| Formula | System | Method | Remark | Change in electron barrier height upon doping [eV] |
|---|---|---|---|---|
| sulfur substituting for arsenic at the Pd(001)/GaAs(001) interface | at a coverage of 0.78 × 10¹⁴ atoms cm⁻² | r²SCAN | an idealized interface; this method failed its lab check on Si and Ge | -0.09 |
| Ga_Si substitutional impurity at the NiSi(100)∥Si(111) interface | at a coverage of 0.65 × 10¹⁴ atoms cm⁻² | r²SCAN | an idealized interface; this method failed its lab check | 0.04 |
| P_Si substitutional defect at the C54 TiSi2(010)/Si(001) interface | at a coverage of 1.35 × 10¹⁴ atoms cm⁻² | HSE | a nearly equal site gives another shift; an idealized interface; the same calculation in r2SCAN failed its lab check | 0.00 |
| Al in place of Si at the interface of Y3Si5(0001) on Si(111) | 1.3×10¹⁴ per cm² | r²SCAN | an idealized interface; this method failed its lab check | 0.24 |
| H interstitial at the TiSi(001)/Si(111) interface | at a coverage of 1.95 × 10¹⁴ atoms cm⁻² | HSE | an idealized interface; the same calculation in r2SCAN failed its lab check | -0.03 |
| Ga_Ge substitutional impurity at the PtGe2(100)∥Ge(001) interface | at a coverage of 1.55 × 10¹⁴ atoms cm⁻² | HSE | the Fermi level reaches a band edge; a coarse k-mesh; an idealized interface; the same calculation in r2SCAN failed its lab check | 0.04 |
| As_Si substitutional impurity at the HfSi2(010)∥Si(001) interface | at a coverage of 1.69 × 10¹⁴ atoms cm⁻² | r²SCAN | an idealized interface; this method failed its lab check | -0.05 |
| Bi_Si substitutional impurity at the TiSi(111)∥Si(001) interface | at a coverage of 0.56 × 10¹⁴ atoms cm⁻² | r²SCAN | an idealized interface; this method failed its lab check | -0.05 |
| selenium impurity on the Si site at the C49 TiSi2(021)/Si(110) interface | at a coverage of 1.19 × 10¹⁴ atoms cm⁻² | r²SCAN | another sort of site lies lower; an idealized interface; this method failed its lab check | -0.23 |
| Pd_Ni substitutional defect at the interface between NiSi(001) and Si(001) | at a coverage of 1.12 × 10¹⁴ atoms cm⁻² | r²SCAN | an idealized interface; this method failed its lab check | -0.01 |
| Pt in place of Ti at the interface of C49-TiSi2(010) on Si0.5Ge0.5(001) | 0.81×10¹⁴ per cm² | r²SCAN | another sort of site lies lower; the Fermi level reaches a band edge; an idealized interface; this method failed its lab check | 0.10 |
| Ga in place of Si at the interface of Er3Si5(11-21) on Si(001) | 1.69×10¹⁴ per cm² | HSE | a coarse k-mesh; an idealized interface; the same calculation in r2SCAN failed its lab check | -0.06 |